Computed values

## silanol-terminated SiO₂(101) in the α-cristobalite structure, α_OH = 4.9 OH/nm² (single silanols only), reaction O-AlEt2* + H2O → O-AlEt(OH)* + C2H6 (co-reactant's ligand exchange; following O-H* + AlEt3 → O-AlEt2* + C2H6; the grafted Al is bonded to one O and one OH of the surface), surface supercell of 1.63 nm²
transition-state theory on ωB97M-V//r²SCAN+rVV10 results
remark: r2SCAN+rVV10 missed its lab check on barriers
lg(k/s⁻¹), adsorbed state → TS, at 400 °C: 6.1

## a-GaZnO (Ga:Zn = 5:1), O atom (bonded to 2 Ga and 1 Zn; 2.70 Å from the defect) at interstitial H (charge -1; as H on metal; nearest metals Ga at 1.6 Å, Ga at 2.5 Å, Ga at 2.8 Å, Ga at 3.0 Å and Ga at 3.3 Å)
DFT-r2SCAN results
remark: such values missed their lab check; a learned potential made the glass; usually not the lowest form at this charge
¹⁷O quadrupolar coupling constant C_Q: 6.37 MHz
electric-field-gradient (EFG) asymmetry η: 0.52

## aqueous oxidation of the Si-H bond of Si(SiH3)(PH2)(OH)-H (a cluster model of silicon with phosphorus) by peracetic acid, explicit solvation by 3 further H2O, 1 mol/L etchant, a pathway other than the lowest identified, oxidation proceeding in one step
r²SCAN-D4/SMD//B3LYP-D4 results
remark: this method missed its lab check
Gibbs free energy of activation ΔG‡ at 25 °C for the greatest climb from the reactants or any previously reached minimum: 66.8 kJ/mol

## YAl₃N₄ (space group No. 8), H-for-N substitution, chemically ordered alloy, host site 2a with 2 Al/2 Y coordination, d_avg = 1.99 Å
G0W0@r²SCAN + r²SCAN relaxation energies results
remark: the host's gap may be too narrow; not converged with the cell's size; not checked against measurements
(2+/+) thermodynamic transition level above the valence band edge: 2.15 eV
(+/0) thermodynamic transition level above the valence band edge: 2.55 eV